Simulation summary

| Crystal | Symmetry | Case | Functional | Remark | Net magnetic moment [μB/atom] |
|---|---|---|---|---|---|
| Co₂Pd₃Ni | No. 156 | (112̄0) slab, 6.6 Å slab | GGA-PBEsol | - | 0.9 |
| Mn2Fe5Co | I4mm | (100) surface, 9.8 Å film | HSE | - | 2.9 |
| RuInO₄ | - | slab model of the (001) surface, thickness: approx. 8 Å, indexing: ordered cell, substitution: S for outermost O | HSE | - | 0.1 |
| Ca₂MgCoRh | No. 15 | - | r²SCAN | - | 0.3 |
| MnPt₂Ni₉ | - | slab model of the (0001) surface, t_film ≈ 12 Å, surface ∥ parent {111}_cubic | HSE | - | 1.1 |
| Tl₂MnSnCl₆ | No. 148 | (112̄0) slab, 7.4 Å slab | r²SCAN | not the ground state | 0.5 |
| ScHfRhCo | No. 216 | (110) slab, 8.9 Å slab | HSE | - | 0.2 |
| Hf3Zr2MnGaSb2 | Amm2 | - | LDA (VWN) | - | 0.4 |
| EuCu₂Si₂ | No. 139 | - | OFR2 | - | 1.3 |
| IrGa2O6 | - | (010) film, about 10 Å thick (on the ordered crystal's own axes), with S for the outermost O | HSE | - | 0.1 |
| V₃C₂ | No. 167 | (0001) slab, 6.8 Å slab | GGA-PBEsol | - | 0.5 |
| CoCrP₂ | No. 11 | (010) slab, 6.1 Å slab | LDA | - | 0.2 |
| Ti₆CuTe₂ | - | slab model of the (101̄0) surface, thickness: approx. 12 Å, indexing: ordered cell, substitution: V for outermost Ti | LDA | - | 0.3 |
| VPt₂SSe₅ | No. 8 | nanosheet, 2-layer | LDA | - | 0.1 |
| LaMn₂SiN | No. 63 | (100) slab, 3.8 Å slab | HSE | not the ground state | 1.5 |
| Co2Ge | Pnma | - | GGA-PBEsol | - | 0.3 |
| Rb₂CuCl₂Br₂ | No. 64 | - | LAK | - | 0.1 |
| Ir₄CoAl₅ | No. 123 | (110) slab, 4.2 Å slab | GGA-PBEsol | - | 0.1 |
| FePt₃Ga | No. 15 | (100) slab, 6.5 Å slab | HSE | - | 0.8 |
| Mn₂AuN | No. 166 | - | HISS | - | 1.9 |
| Co2Ni2InSb | P-6m2 | (11-20) surface, 8.5 Å film | r²SCAN | not the ground state | 0.7 |
| Co₈Al | No. 139 | (110) slab, 10.5 Å slab | HSE | - | 1.6 |
| Hf₅Mn₄Ga | No. 123 | - | r²SCAN | - | 0.8 |
| BaCuCrAs₂ | No. 119 | (100) slab, 4.1 Å slab | GGA-PBEsol | - | 0.6 |
| Co₅Ga₄Al | No. 123 | (101) slab, 8.3 Å slab | GGA-PBEsol | - | 0.2 |
| BiMnO₃ | No. 62 | (100) slab, 11.2 Å slab | LDA | - | 0.8 |
| VIr₂ | No. 141 | - | r²SCAN | - | 0.1 |
| FrMnBr₃ | No. 194 | - | LDA+U | not the ground state | 1.0 |
| CmAs | No. 225 | - | HISS | - | 3.5 |
| CoAg₃Cu₂ | No. 12 | (100) slab, 12.3 Å slab | vdW-DF-C09 | - | 0.2 |
| YMn₆Ge₆ | No. 191 | - | LDA | - | 0.9 |
| CdCo2F6 | P-31m | (10-11) surface, 13.2 Å film | HSE | - | 0.7 |